the decomposition of MoO<sub>2</sub>Cl<sub>2</sub>* to MoOCl<sub>2</sub>* + O* over silicon-terminated tetragonal MoSi<sub>2</sub>(112) with preadsorbed chlorine (4.8 atoms/nm²) (A = 1.24 nm²) was studied in rev-vdW-DF2 (remark: this method missed its lab check on clean surfaces' barriers; the saddle has no imaginary mode on a rigid slab; the surface itself rearranges; the layer rearranges into a higher form than its reference, and a lower one may exist), where its transition-state energy relative to the gas-phase reactant equals -1.79 eV and its ΔE<sub>TS</sub> relative to the clean surface (gas-phase reference for both) equals 0.78 eV.
F interstitial in amorphous In-Ga-O (In:Ga = 1:5) (fluoride site at q = -1, F–Ga bond lengths 1.93 and 1.99 Å, Fermi level at the CBM, referenced to ½F<sub>2</sub>) was studied in r2SCAN (remark: a learned potential made the glass; not checked against measurements; one site in one model), where its energy required to form the defect in charge state -1 equals -3.55 eV.
the gas-phase dissociative electron attachment e⁻ + BH2(NEt2) → BH(NEt2) + H⁻ was studied in CCSD(T)//ωB97X-D3(BJ) (remark: not checked against measurements), where its thermodynamic threshold energy at 0 K equals 3.80 eV.
gaseous BCl2(OSiMe3) (name: dichloro(trimethylsiloxy)borane) was studied in ωB97M-V without VV10//ωB97X-D3(BJ), where its permanent dipole moment equals 2.82 D.
Within r2SCAN+rVV10, germanium (111), monolayer hydrogen-terminated (one H per top Ge atom), after 0.8 H per nm² are replaced by iodine (cell area 1.25 nm²) is found to have a number of severed backbonds in the slab cell of 0.0.
Within LAK on r2SCAN geometries, a Ga atom (bonded to 4 O; 3.59 Å from the defect) at an O vacancy holding one H (charge +1; as H on metal; the missing O was bonded to 3 In; nearest metals In at 2.0 Å, In at 2.1 Å, In at 2.2 Å, In at 3.2 Å and Ga at 3.6 Å) in a-InGaZnO (In:Ga:Zn = 3:1:1) (remark: such values missed their lab check; a learned potential made the glass) is found to have a ⁷¹Ga quadrupole coupling constant (C_Q) of -18.3 MHz.
(Sc_Hf, V_O) defect pair at the 180° domain wall parallel to (010) in the polar orthorhombic Pca2₁ phase of Hf<sub>0.5</sub>Zr<sub>0.5</sub>O<sub>2</sub> (tetragonal distortion in antiphase across a Pbca-like boundary, polar layers not offset, cation planes alternating along the c axis, net charge +1, pair at nonpolar parent coordinates (0, 0, 0) and (0.25, -0.25, 0.25), O site of coordination number 3, 53 Å² of boundary per pair, boundary motion with O traversing the cation plane) was studied in PBEsol on r2SCAN+rVV10 geometries (remark: not checked against measurements), where its E<sub>b</sub> of the pristine domain wall (same wall area) equals 0.729 eV.
Within r2SCAN, an O atom (bonded to 1 In, 1 Ga and 2 Zn; 2.99 Å from the defect) at an O vacancy holding one H (charge -1; as H on metal; the missing O was bonded to 1 Ga and 3 Zn; nearest metals Zn at 2.0 Å, Ga at 2.0 Å, In at 2.1 Å, Zn at 2.8 Å and Ga at 2.9 Å) in amorphous InGaZnO4 (cooled at 3 K/ps) (remark: such values missed their lab check; a learned potential made the glass; metals trap two of the electrons, and in HSE06 such forms are almost never as stable as charge +1) is found to have a ¹⁷O NMR quadrupolar coupling parameter C_Q of -1.79 MHz and an electric-field-gradient (EFG) asymmetry η of 0.81.
the gas-phase dissociative electron attachment e⁻ + SiFI3 → SiFI2⁻ + I was studied in CCSD(T)//ωB97X-D3(BJ) (remark: not checked against measurements), where its thermodynamic threshold energy at 0 K equals -0.17 eV.
A surface Al atom (bonded to 3 N, and to C of the adsorbate; 0.1 Å above the adsorbate-free surface's top heavy atom; one of 2 alike) beside reacted GaMe3 (split into CH3Ga (on Al and N) and 2 × CH3 (on Al)) on pristine AlN(10-10) (adsorbate coverage of 1.08 per nm²) was studied in HSE06 ΔSCF on r2SCAN+rVV10 geometries (remark: its lab check passed, but had no case like this; its calibration, in a metal, may not carry over; other products may be lower), where its binding energy E<sub>b</sub> of the aluminum 2p3/2 level with respect to the vacuum level of the surface without adsorbates (calibrated to one measured line) equals 77.38 eV.
cyclo[C(C(C)(CH3))CCC(CH2)CHCH] adsorbed on Ru(0001) was studied in rev-vdW-DF2 (remark: this method missed its lab check), where its formation energy w.r.t. CH<sub>4</sub>(g) + H<sub>2</sub>(g) equals 8.91 eV.
Within HSE06 on r2SCAN geometries, an O atom (bonded to 1 In, 1 Ga and 1 Zn; 2.52 Å from the defect) at an O vacancy holding two H (charge 0; as two H on metals; the missing O was bonded to 3 Ga; nearest metals Ga at 1.8 Å, Ga at 2.0 Å, Ga at 2.4 Å, Ga at 2.8 Å and Zn at 3.2 Å) in amorphous In-Ga-Zn oxide (In:Ga:Zn = 1:4:1) (remark: such values missed their lab check; a learned potential made the glass) is found to have a ¹⁷O NMR quadrupolar coupling parameter C_Q of 5.52 MHz.
The band of the twist of CH2 bonded to C and Si (mixed with the rock of CH3 bonded to C; the higher in wavenumber of 2 such; one mode per cell) at the reacting site after the step O-H* + Si(nPr)Cl3 → O-Si(nPr)Cl2* + HCl on a-SiO<sub>2</sub> (4.1 OH/nm²) (simulation cell of 1.5 nm²) was studied in r2SCAN+rVV10 (remark: one small patch, and a learned potential made the glass; the product may have lower forms), where its proportion of the band due to the named motion equals 36 %.
Within ωB97M-V without VV10//ωB97X-D3(BJ), gaseous Te(SiH3)2 (name: bis(silyl)tellurium) (remark: not checked against measurements) is found to have an isotropic static electronic polarizability of 14.9 Å3.
Within r2SCAN, Zn at the Σ3 (111)[1-10] symmetric tilt grain boundary in bcc Mo (one solute atom per 0.69 nm²) (remark: only its sign was checked against measurements) is found to have a free-surface minus interface segregation energy per solute atom (Rice-Wang, negative = embrittling), with the solute at its as-cleaved surface site of -0.67 eV and a solute-induced change in work of separation, without solute migration to a more stable surface site of -0.16 J/m^2.
W2CoB2 (Immm) (r2SCAN structure, axes a < b < c) was studied in LAK + Boltzmann transport with a constant relaxation time (remark: the same calculation in r2SCAN missed its lab check on Hall coefficients for a constant mean free path; the mean Hall coefficient's sign depends on the scattering that is assumed), where its ordinary Hall effect (OHE) coefficient in a weak a-axis magnetic field at 295 K (negative for electrons) equals 0.077 ×10⁻¹⁰ m³/C, its ordinary R<sub>H</sub> (B ∥ b, B → 0, 295 K) equals -1.39 ×10⁻¹⁰ m³/C, its 295 K low-field ordinary Hall coefficient (B along c, electrons negative, holes positive) equals 0.891 ×10⁻¹⁰ m³/C and its direction-averaged ordinary low-field Hall coefficient R<sub>H</sub> at 295 K (negative for electrons) equals -0.142 ×10⁻¹⁰ m³/C.
C replacing Zr (C<sub>Zr</sub>) in HfZrO<sub>4</sub> (HZO) (Cmmm, No. 65) (growth conditions chosen to minimise the dopant's formation energy, chemical potentials of -1.89 eV (C) and -9.04 eV (Zr) referenced to the elements) was studied in r2SCAN with HSE06 band edges (remark: the host itself is unstable; the chemical potentials are unsure; not checked against measurements), where its formation energy at the VBM for charge state +4 equals -0.65 eV, its formation energy at the VBM for charge state +3 equals 0.39 eV, its formation energy at the VBM for charge state 0 equals 2.53 eV, its formation energy at the VBM for charge state -1 equals 7.69 eV, its formation energy at the VBM for charge state -2 equals 11.15 eV and its defect formation energy at mid-gap equals 2.53 eV.
Within ωB97M-V//ωB97X-D3(BJ), the gas-phase dissociative electron attachment e⁻ + AcOMe → OAc + CH3⁻ (parent molecule: methyl acetate) (remark: not checked against measurements) is found to have a thermodynamic threshold energy at 0 K of 3.72 eV.
Within CCSD(T)//ωB97X-D3(BJ), the gas-phase dissociative ionization e⁻ + Si(O)HMe → SiHMe⁺ + O + 2 e⁻ (remark: not checked against measurements) is found to have a thermodynamic threshold energy at 0 K of 14.82 eV.
Within transition-state theory on r2SCAN+rVV10, the reaction O-[C3H9Si]* + Hf(OtBu)4 → O-Hf(OtBu)3* + [C3H9Si]OtBu (Hf(OtBu)4 = tetrakis(tert-butoxo)hafnium) at a full inhibitor layer of (dimethylamino)trimethylsilane (bound by SiMe3(NMe2) + H* → SiC3H9* + C2H7N; 2.5 per nm²) on amorphous HfO<sub>2</sub> surface with an OH density of 6.7 nm⁻² (A = 1.19 nm², P = 10 Pa) (remark: not checked against measurements; crowded by its periodic images; one patch of a glass that a learned potential made; with estimated vibrations) is found to have a log10 of the net turnover frequency in s⁻¹ at 150 °C, neglecting competing reactions of -21.5, a log10 of the net turnover frequency in s⁻¹ at 250 °C, neglecting competing reactions of -19.0 and a log10 of the net turnover frequency in s⁻¹ at 350 °C, neglecting competing reactions of -17.3.
Within PBEsol + Boltzmann transport with a constant relaxation time, Li1 Rh2 Si2 (P4/mbm, No. 127) (geometry optimized at the r²SCAN level) (remark: the same calculation in r2SCAN missed its lab check on Hall coefficients for a constant mean free path; the mean Hall coefficient's sign depends on the scattering that is assumed) is found to have an ordinary Hall effect (OHE) coefficient in a weak a-axis magnetic field at 295 K (negative for electrons) of 0.757 ×10⁻¹⁰ m³/C, a 295 K low-field ordinary Hall coefficient (B along c, electrons negative, holes positive) of -5.84 ×10⁻¹⁰ m³/C and a direction-averaged ordinary low-field Hall coefficient R<sub>H</sub> at 295 K (negative for electrons) of -1.44 ×10⁻¹⁰ m³/C.
A C atom (in C2H5S; bonded to 3 H and C) of reacted EtSH (split into C2H5S (on Zn) and H (on O)) on hydroxylated wurtzite ZnO(0001), with 5.6 bridging OH per nm² (coverage 0.92 per nm²) was studied in PBEsol ΔSCF on r2SCAN+rVV10 geometries (remark: not checked against measurements; the slab has an unscreened polarization field; other products may be lower), where its binding-energy shift of the C 1s photoelectron peak relative to C attached to 3 H and one C in gaseous ethanethiol equals -2.42 eV.
Within LDA on r2SCAN+rVV10 geometries, Y replacing Al at the 180° (10-10) DW in wurtzite-phase AlN (zigzag IDB*, -2% biaxial strain perpendicular to c, q = 0, 92 Å² of wall per defect) (remark: not checked against measurements) is found to have an E<sub>b</sub> to the domain wall (positive if attractive) of 0.041 eV and an abs(E<sub>domain</sub> 1 − E<sub>domain</sub> 2) of the defect of 0.000 eV.
Within CCSD(T)//PBE0-D3(BJ), the gas-phase reaction Ti(MeCp)(OH)3 → Ti(MeCp)(OH)2 + OH (remark: not checked against measurements) is found to have a BDE_298 of 402.5 kJ/mol.
A Zn atom (bonded to 4 O; 2.74 Å from the defect) at an O vacancy (charge 0; the missing O was bonded to 1 Ga and 3 Zn; nearest metals Ga at 1.6 Å, Zn at 1.8 Å, Zn at 2.5 Å, Zn at 2.7 Å and Ga at 3.6 Å) in amorphous Ga-Zn mixed oxide with a molar Ga-to-Zn ratio of 1:1 was studied in r2SCAN (remark: not checked against measurements; a learned potential made the glass; with the core hole its sign may differ), where its Zn 1s BE shift (initial state only) vs. mean Zn BE of the defect-free film equals 0.24 eV and its ΔE<sub>B</sub>(Zn 1s, initial state) with respect to the same site in the defect-free cell equals 0.16 eV.
Within rev-vdW-DF2, RuH2 adsorbed on Al-terminated RuAl(100) is found to have a shortest adsorbate-to-substrate Ru–Al bond distance of 2.51 Å, a shortest ruthenium-ruthenium bond from adsorbate to surface of 3.02 Å, a shortest adsorbate-to-substrate H–Al bond distance of 1.76 Å and a d(Ru–H) in the adsorbate of 1.74 Å.
O vacancy with 2 added F atoms near the amorphous HfO<sub>2</sub>/amorphous SiO<sub>2</sub> interface (in the amorphous HfO<sub>2</sub>, 0.3 Å away from interface 1) was studied in HISS (remark: one site in one model; not checked against measurements), where its energy required to remove 2 F as free atoms, with the charge staying at 0 equals 10.98 eV and its binding energy of 2 F relative to free atoms (positive = bound), with the Fermi level at the conduction band minimum of amorphous HfO<sub>2</sub> equals 10.98 eV.
the reaction Ti(CH3CH(CH3)OH)(CH3CH(CH3)O)3(NH2)* → Ti(CH3CH(CH3)O)3(NH2)* + CH3CH(CH3)OH* on N/Ti-terminated TiN(100) was studied in optB88-vdW//rev-vdW-DF2 (remark: the same calculation in rev-vdW-DF2 missed its lab check), where its activation barrier relative to the adsorbed reactant equals 0.65 eV.
The reaction N-H* + HfCl4 → N-HfCl3* + HCl on β-Si<sub>3</sub>N<sub>4</sub>(0001) surface with OH and NH densities of 6.0 and 6.0 nm⁻², respectively (A = 1.50 nm², P = 10 Pa) was studied in transition-state theory on ωB97M-V//r2SCAN+rVV10 (remark: r2SCAN+rVV10 missed its lab check on sticking probabilities; a higher saddle may lie on the way; a lower path may exist; includes a surface proton's move; other bonds change too; the slab has a lower form; with estimated vibrations), where its log10 of the net turnover frequency in s⁻¹ at 150 °C, neglecting competing reactions equals -18.3, its log10 of the net turnover frequency in s⁻¹ at 250 °C, neglecting competing reactions equals -12.5, its log10 of the net turnover frequency in s⁻¹ at 350 °C, neglecting competing reactions equals -9.3 and its log10 of the net turnover frequency in s⁻¹ at 450 °C, neglecting competing reactions equals -8.0.
Within r2SCAN+rVV10, one H2O molecule in amorphous SiOCN containing 11 atomic percent hydrogen (modeled as Si<sub>40</sub>O<sub>40</sub>N<sub>18</sub>C<sub>10</sub>H<sub>14</sub>) (site of lowest insertion energy in one supercell, nearest atom of the unperturbed glass 1.97 Å from its center, tightest contact H–O 1.88 Å) (remark: not checked against measurements; the glass is a bond-switching model; for the intact gas, which may also react with the glass) is found to have a ΔE<sub>sol</sub> (free gas → dissolved state, negative if exothermic) of -0.81 eV and a ZPE correction to E<sub>sol</sub> of 0.10 eV.
the elementary step SiH<sub>3</sub>N(CH<sub>3</sub>)<sub>2</sub>* → N(CH<sub>3</sub>)<sub>2</sub>* + SiH<sub>3</sub>* on the Ni/Si termination of NiSi(111) in the presence of 2.6 preadsorbed Si atoms/nm² (A = 1.16 nm²) was studied in RPBE//rev-vdW-DF2 (remark: the reactant is unbound in this method, so this means little), where its activation barrier relative to the adsorbed reactant equals 0.40 eV.
Within r2SCAN+rVV10, Y+Ta co-substituted Hf<sub>0.5</sub>Zr<sub>0.5</sub>O<sub>2</sub> with the tetragonal P42/nmc structure (cation-site fractions: 12.5% Y, 12.5% Ta) (no applied stress, one SQS realization with cell contents Hf<sub>12</sub>Zr<sub>12</sub>Y<sub>4</sub>Ta<sub>4</sub>O<sub>64</sub>) (remark: not checked against measurements) is found to have a smallest pseudocubic lattice constant of 5.095 Å, an intermediate pseudocubic lattice constant of 5.106 Å and a longest pseudocubic lattice parameter of 5.185 Å.